With HSE06, we obtain for a peroxide defect formed by hole self-trapping (charge state +2) in amorphous In-Ga-Zn-O (In:Ga:Zn = 1:1:2) (on atoms within a few Å of an O site at the top of the valence band, originally bonded to Ga at 1.82 Å, Zn at 1.90 Å, Zn at 2.03 Å, Zn at 2.22 Å, Fermi level at the conduction band minimum, against the perfect film) (remark: a learned potential made the glass; not checked against measurements, and a related check on crystals missed; one site in one model) a formation energy in charge state +2 of 3.59 eV.

With DD-PBE0, we obtain for Cl on O's site in amorphous In-Ga-Zn oxide (In:Ga:Zn = 1:1:4) (at an O site originally bonded to Zn at 1.91 Å, Zn at 1.92 Å, In at 2.08 Å) (remark: a learned potential made the glass; not checked against measurements; one site in one model; includes a lasting rearrangement of the glass) a (+1/-1) transition level below the conduction band of -0.26 eV.

With ωB97X-D3(BJ), we obtain for gaseous AuCl(CO)⁺ (doublet, cation of: carbonylchlorogold) a net atomic charge of gold in the Hirshfeld scheme of 0.47 e, a net atomic charge of chlorine in the Hirshfeld scheme of 0.27 e, a Hirshfeld (stockholder) charge of bound CO of 0.26 e, a Hirshfeld spin density on Au of 0.14, a Hirshfeld spin density on Cl of 0.85 and a Hirshfeld spin population on the carbonyl ligand of 0.01.

Calculations on a nearest-neighbor W(In)–O(i) pair in monoclinic InGaZnO4 (P2/m) (Ga and Zn ordered in rows, charge +3, on the In site with 6 O at 2.17 to 2.23 Å and the O site with 1 Ga at 1.94 Å and 3 In at 2.21 to 2.23 Å, atom: W with 7 O at 1.88 to 2.24 Å, part of the defect) with r²SCAN ΔSCF (remark: such values missed their lab check, which had only other elements) yield an initial-state W 4f binding-energy shift with respect to the W_Ga defect with charge +3 of -0.08 eV.

With r²SCAN, we obtain for the (111) CTB in cubic Ru (Fm-3m) (3% tensile strain normal to the plane, including the work done against the constant normal stress) (remark: not checked against measurements) a fault energy per unit area of -179 mJ/m².

With PBEsol, we obtain for the band of the rock of SiH3 bonded to Si (2 modes per cell) at the reacting site before the step SiH3* → SiH* + H2(g) (at two bonded surface atoms (Si-SiH3 and Si-H)) on otherwise hydrogen-terminated Si(110) surface (cell area 1.3 nm²) a harmonic freq. (intensity-weighted avg.) of 490 cm^-1.

With a collision-limit estimate on r²SCAN-D4//PBE0-D3(BJ), we obtain for the gas-phase reaction InH2(NH2) → InH(NH2) + H (remark: not checked against measurements) a log10 k∞ (s⁻¹), upper bound, 200 °C of -15.4, a log10 k∞ (s⁻¹), upper bound, 300 °C of -9.8 and a log10 k∞ (s⁻¹), upper bound, 400 °C of -5.9.

Calculations on Mn on Ga's site at the P core of the 30° Shockley partial in GaP (F-43m) (Burgers vector 1/6⟨112⟩, line along ⟨110⟩, glide plane (111), core structure: glide set, with its core atoms paired along the line, one defect per 15.4 Å of line) with HSE06 on r²SCAN geometries (remark: the same calculation in r2SCAN missed its lab check in Si; includes the potential of a charged line, which depends on the cell) yield a segregation energy to the dislocation for charge state -1, sign chosen so that positive means attraction of 0.65 eV.

With PBEsol, we obtain for the band of the rock of CH2 bonded to C and N (mixed with the rock of CH3 bonded to C; rock of CH3 bonded to N; the higher in wavenumber of 2 such; 2 modes per cell) at the reacting site before the step O-H* + O-Hf(NEtMe)3* → (O)2Hf(NEtMe)2* + HNEtMe (earlier: Hf(NEtMe)4 binds at O-H and loses NEtMe as HNEtMe) on amorphous SiO2 with 4.1 OH per nm² (1.5 nm² cell) (remark: not checked against measurements; one small patch, and a learned potential made the glass) an out-of-plane IR intensity per cell of 1.5 km/mol.

Calculations on wurtzite AlN:Mg,Hf (12.5 cation% Mg, 12.5 cation% Hf, dopants filling adjacent basal cation planes sequentially) (variable-cell relaxation to zero stress, Al36Mg6Hf6N48 supercell) with LDA yield an ε11^S (static, ⊥ c) of 9.09 and a static dielectric constant along c at fixed strain of 10.18.

With r²SCAN, we obtain for a Ga atom (with a share of the trapped electrons; neighbours O at 1.80, 1.86 and 1.96 Å; nearest metal Ga at 2.47 Å; 1.45 Å from the defect) at an O vacancy (charge 0; the missing O was bonded to 3 Ga; nearest metals Ga at 1.4 Å, Ga at 1.7 Å, Ga at 2.1 Å, Ga at 3.5 Å and Ga at 3.5 Å) in amorphous 1:3:2 indium-gallium-zinc oxide (remark: a learned potential made the glass) a gain ΔNs in sphere-integrated s-state occupation, referenced to the same atom in the defect-free system of 0.07.

Calculations on interstitial H in α-Al2O3 (R-3c) (charge -1) with r²SCAN (remark: such values missed their lab check) yield an initial-state O 1s core-level shift (CLS) in binding energy vs. pristine bulk, mean over 6 atoms 2.1 Å from the defect centre of -0.53 eV, an O 1s EB(defective) − EB(pristine) in the initial-state picture for an atom 3.3 Å from the defect centre of -0.30 eV and an initial-state O 1s core-level shift (CLS) in binding energy vs. pristine bulk, mean over 6 atoms 3.5 Å from the defect centre of -0.54 eV.

With rev-vdW-DF2, we obtain for Rh(211) with adsorbed SiHOC(CH3)(CHC(CH3)(O)) (remark: this method missed its lab check; a bond is so stretched that an adsorbate may be little more than its pieces; some starts fell apart, so it may be short-lived) a ΔE_form (ref. CH4(g), H2O(g), SiH4(g), H2(g)) of 1.37 eV.

With ωB97X-D3(BJ), we obtain for the gas-phase abstraction Cu(iPr-amd) + CH3 → Cu(CH3CH(CH2)NC(CH3)NCH(CH3)CH3) + CH4 (iPr-amd: N,N'-diisopropylacetamidinate) a ΔSr(T = 298 K, P = 1 bar) of -19.9 J/(mol K) and a zero-point energy correction to the reaction enthalpy of 6.6 kJ mol⁻¹.

Calculations on antipolar orthorhombic (Pbca) HfO2 with Al on 6.25% of the cation sites and compensating vacancies on 1.56% of the O sites, with the dopants filling adjacent cation planes in turn, normal to the polar phase's b axis (variable-cell relaxation to zero stress, Hf30Al2O63 supercell) with r²SCAN+rVV10 (remark: not checked against measurements) yield a relative energy with respect to the ferroelectric Pca2_1 phase of -6.5 meV per formula unit.

With r²SCAN+rVV10 with HSE06 band edges, we obtain for the point defect As(Al) in AlSb (each chemical potential set to the energy per atom of the pure element) (remark: not checked against measurements) a midgap formation energy of 1.76 eV and an energetically most favorable charge state, Fermi level halfway between VBM and CBM of 0.00 e.

Calculations on SiGe (F-43m) with 6.25% of the Si atoms replaced by P (1.5×10²¹ cm⁻³) (ordered alloy, periodically repeated neutral dopants, lattice constants fixed at the undoped r2SCAN values) with r²SCAN (remark: not checked against measurements) yield a SOC-induced change in EF − E_CBM (undoped host, rigid-band approximation, same electron concentration) of 0.000 eV.

Calculations on AlH2I/IrAl(110) with mixed Al/Ir termination with optB88-vdW//rev-vdW-DF2 (remark: the same calculation in rev-vdW-DF2 missed its lab check; a bond is so stretched that an adsorbate may be little more than its pieces) yield an E_ads (negative if bound) of -3.48 eV and an energy of formation from Al(s), HI(g) and H2(g) of -3.73 eV.

With rev-vdW-DF2, we obtain for SiHF(a) → SiH(a) + F(a) on the Mo(321) facet a F–Si distance in the transition state, breaking bond of 2.07 Å, a transition-state imaginary-mode wavenumber with immobile slab atoms, sign dropped of 185 cm^-1, a net charge on the adsorbate at the saddle point (Bader partitioning) of -0.84 e and a ZPE correction to Ea,fwd of -0.02 eV.

Calculations on scission of surface-bound Al(CH3)Cl2 into surface-bound AlCl2 and CH3 on Ni(111) with rev-vdW-DF2 (remark: this method missed its lab check; no saddle, as the path falls straight to the products) yield an E_max(proposed path) − E(gas-phase reactant) of -1.57 eV.

With optB88-vdW//rev-vdW-DF2, we obtain for the reaction ring-C6* → chain-C6* on Al-terminated θ-CuAl2(001) (chain-C6: a chain of bare carbon atoms, ring-C6: a ring of bare carbon atoms) (remark: not checked against measurements; the surface itself rearranges) a ΔrE for separately adsorbed species of -0.93 eV.

Calculations on the etch step *Ga + *OH + HCl(g) → *Ga-Cl + H2O(g) (HCl turning OH into H2O) on GaN(10-10) with all top-layer Ga and N atoms singly terminated by OH and H, respectively (0.99 nm² surface cell) with transition-state theory on r²SCAN+rVV10 (remark: not checked against measurements; a higher saddle may lie on the way; the products lie above the transition state; the saddle covers only a later part of the step) yield a common logarithm of the barrier-crossing rate coefficient in s⁻¹ from the beginning of the reaction path at 25 °C of 8.2, a common logarithm of the barrier-crossing rate coefficient in s⁻¹ from the beginning of the reaction path at 250 °C of 10.2 and a common logarithm of the barrier-crossing rate coefficient in s⁻¹ from the beginning of the reaction path at 600 °C of 11.2.

With PBE0-D3(BJ)//ωB97X-D3(BJ), we obtain for the reaction TeO2Br2(g) + e⁻ → TeOBr2⁻(g) + O(g) (remark: not checked against measurements) a thermodynamic threshold (T = 0 K) of -0.91 eV.

With HSE06 ΔSCF on r²SCAN geometries, we obtain for C on O's site next to N on O's site in β-Ga2O3 (C2/m) (charge -1, on the O site with 3 Ga at 1.84 to 1.94 Å, atom: Ga with 1 C at 1.97 Å and 5 O at 1.97 to 2.25 Å, 2.0 Å from the defect) (remark: such values missed their lab check, which had only other elements) a Ga 2p core-level shift relative to the same site in the perfect crystal of -0.92 eV and a Ga 2p core-level binding energy shift relative to the average over Ga sites in the perfect crystal of -0.96 eV.